DFT results

Calculations on Sr2UMoO6 in P21/c with r²SCAN+U yield an effective density of states at the valence band edge at 300 K of 1.3e+20 cm⁻³, a splitting between the top valence band and the next same-spin band of 0.00 eV and a magnitude of the VBM offset between spin channels of 1.97 eV.
With r²SCAN+rVV10 shifted to the HSE06 gap, we obtain for monoclinic InTlS2 a calculated offset of the absorption onset above the band gap of 0.13 eV, a direct-transition absorption onset at α = 10 × 10⁴ cm⁻¹ of 3.20 eV, a direct contribution to the absorption coefficient at 589 nm of 0.00 per μm and an ideal solar conversion efficiency of a 0.5 micron thick PV cell without phonon-assisted absorption of 15.2 %.
Calculations on PaRb3Ge2Te6 in C2/m with r²SCAN+rVV10 yield a ΔHf of -0.82 eV atom⁻¹.
With r²SCAN+rVV10, we obtain for ScLa3Se4 in Cmmm a N_5d(EF) of La in states/(eV·La atom) of 0.81, a N_4f(EF) of La in states/(eV·La atom) of 0.21, a N_3d(EF) of Sc in states/(eV·Sc atom) of 1.16 and a N_4p(EF) of Se in states/(eV·Se atom) of 0.067.
With r2SCAN, we obtain for MnRh2IrS8 in P2/m a largest magnetic moment from the spin density integrated over an atomic sphere of 0.78 μB.
With r²SCAN+rVV10 shifted to the HSE06 gap, we obtain for K4PdP2S8 in P-1 a refractive index at 589 nm for light polarized at 30° to b of 2.06, a refractive index at 589 nm for light polarized at 22° to a of 2.08 and a n(589 nm) at 40° from c of 2.34.
With HSE06, we obtain for MgCr3S6O24 in R3 a calculated lowest direct bandgap of 1.44 eV.
Calculations on NpAg2O4 in C2/m with r2SCAN yield a magnetization M of 0.00 μB per atom.